Computed values

Fe₂Pt₂Ni₃ (I4/mmm), (101) facet, 7.8 Å film by BEEF-vdW → density of states within about 0.2 eV of the Fermi level 1.298 states/eV per atom, spin polarisation near the Fermi level -67.10 %, largest spin moment on one atom 2.916 μB
CoNi2Zn (R-3m), (10-10) surface, 5.8 Å film by PBEsol → density of states within about 0.2 eV of the Fermi level 1.136 states/eV per atom, spin polarisation near the Fermi level -58.71 %, largest spin moment on one atom 1.853 μB
Rh2CuAl8 (C2/m), (010) surface, 20.4 Å film by r2SCAN+SOC → density of states within about 0.2 eV of the Fermi level 0.320 states/eV per atom
Lu₂CAt₂ (P3̄m1) by rVV10 → density of states within about 0.2 eV of the Fermi level 0.098 states/eV per atom, shear modulus (Hill average) 21.23 GPa, Young's modulus (Hill average) 54.36 GPa, elastic constant C11 113.6 GPa, elastic constant C12 34.32 GPa, elastic constant C13 12.31 GPa
rock salt GdBi by SOGGA (remark: doubtful: the average over energy may be far from the value at the Fermi level itself, and can even change the other way) → density of states within about 0.2 eV of the Fermi level 0.177 states/eV per atom, spin polarisation near the Fermi level -0.63 %
MoRuAl (I4mm) by LDA → density of states within about 0.2 eV of the Fermi level 0.523 states/eV per atom, mean Fermi velocity 4.350 10⁵ m/s
Sr₂TcO₄ (I4/mmm) by r2SCAN+rVV10 → density of states within about 0.2 eV of the Fermi level 0.309 states/eV per atom
CrRu₂ (C2/m) by r2SCAN+SOC → density of states within about 0.2 eV of the Fermi level 0.977 states/eV per atom
Sc₄Co₂Au (R3̄m) by PBEsol → density of states within about 0.2 eV of the Fermi level 0.549 states/eV per atom, shear modulus (Hill average) 38.31 GPa, Young's modulus (Hill average) 102.3 GPa, elastic constant C11 149.1 GPa, elastic constant C12 86.23 GPa, elastic constant C13 78.23 GPa
Cu₂Sb₂Se₅ (C2/m) by r2SCAN → density of states within about 0.2 eV of the Fermi level 0.531 states/eV per atom
Mg₂LaPt₂ (I4/mmm), (100) facet, 6.1 Å film by PBEsol (remark: doubtful) → density of states within about 0.2 eV of the Fermi level 0.323 states/eV per atom
Pt₂NiAl₄ (R3̄m), (101̄0) facet, 6.0 Å film by HISS → density of states within about 0.2 eV of the Fermi level 0.280 states/eV per atom
Ca₄La (R3̄m), (112̄0) facet, 5.7 Å film by r2SCAN+SOC → density of states within about 0.2 eV of the Fermi level 1.386 states/eV per atom
Mg₃La₃Pt₂Pd (P6̄2m), (101̄0) facet, 6.6 Å film by PBEsol → density of states within about 0.2 eV of the Fermi level 0.751 states/eV per atom
Ti₂Al₃ (P4/m), (110) facet, 4.4 Å film by HSEsol → density of states within about 0.2 eV of the Fermi level 0.557 states/eV per atom
Sr₂Cu (C2/m), (010) facet, 8.6 Å film by vdW-DF3-opt2 → density of states within about 0.2 eV of the Fermi level 0.956 states/eV per atom
ordered Zr₀.₅Ti₀.₅As (R3m) by MS-B86bl → density of states within about 0.2 eV of the Fermi level 0.274 states/eV per atom, mean Fermi velocity 2.774 10⁵ m/s
MgZrPdAg (F-43m), (110) surface, 18.6 Å film by HSE06 → density of states within about 0.2 eV of the Fermi level 0.510 states/eV per atom
Zr₃Ir₂PdAl₃, film with its surfaces parallel to the (101̄0) planes, about 12 Å thick (on the ordered crystal's own axes) by LDA → density of states within about 0.2 eV of the Fermi level 0.685 states/eV per atom
Pt₈Al (I4/mmm), (100) facet, 4.1 Å film by HSEsol → density of states within about 0.2 eV of the Fermi level 0.845 states/eV per atom
VFe2Pt3 (P4/mmm) by HSE06 → density of states within about 0.2 eV of the Fermi level 0.482 states/eV per atom, spin polarisation near the Fermi level -17.56 %, largest spin moment on one atom 3.473 μB
SmTlSe₂ (R3̄m) by mBEEF → density of states within about 0.2 eV of the Fermi level 0.793 states/eV per atom, mean Fermi velocity 1.423 10⁵ m/s, spin polarisation near the Fermi level 85.04 %, largest spin moment on one atom 5.260 μB
Pd₆AuZn₂, film with its surfaces parallel to the (010) planes, about 11 Å thick ({001} on the underlying tetragonal axes), with Cu for the outermost Pd by HISS → density of states within about 0.2 eV of the Fermi level 0.256 states/eV per atom
Nb₂C, film with its surfaces parallel to the (010) planes, about 8 Å thick, with Ti for the outermost Nb by rev-vdW-DF2 → density of states within about 0.2 eV of the Fermi level 0.750 states/eV per atom
Mg₅Y (R32), (101̄0) facet, 9.6 Å film by vdW-DF-C09 → density of states within about 0.2 eV of the Fermi level 0.769 states/eV per atom
ZrV2Te6 (C2/m), sheet, 2 layers by r2SCAN+D3(BJ) (remark: doubtful: the cells may differ in a second way, such as a distortion that only some of them made, so their differences needn't come from the stated change) → density of states within about 0.2 eV of the Fermi level 0.500 states/eV per atom, spin polarisation near the Fermi level 59.25 %, largest spin moment on one atom 1.777 μB
AuAg3In (R3m), (11-20) surface, 8.9 Å film by HSE06 → density of states within about 0.2 eV of the Fermi level 0.330 states/eV per atom
TaWMoSe6 (Cm), sheet, 2 layers by optB88-vdW → density of states within about 0.2 eV of the Fermi level 0.425 states/eV per atom
Mn₃Co₄Ga (I4/mmm), (100) facet, 4.0 Å film by HSE06 → density of states within about 0.2 eV of the Fermi level 0.260 states/eV per atom, spin polarisation near the Fermi level 22.31 %, largest spin moment on one atom 4.229 μB
La2Rh3Zn (P63/mmc), (10-10) surface, 9.6 Å film by v2-sregTM → density of states within about 0.2 eV of the Fermi level 0.704 states/eV per atom
MnFeGe (Pmmn), (010) surface, 3.8 Å film by PBEsol (remark: doubtful) → density of states within about 0.2 eV of the Fermi level 0.926 states/eV per atom, spin polarisation near the Fermi level -49.56 %
Ag₄Al₃ (Cm), (010) facet, 7.4 Å film by vdW-DF-cx → density of states within about 0.2 eV of the Fermi level 0.319 states/eV per atom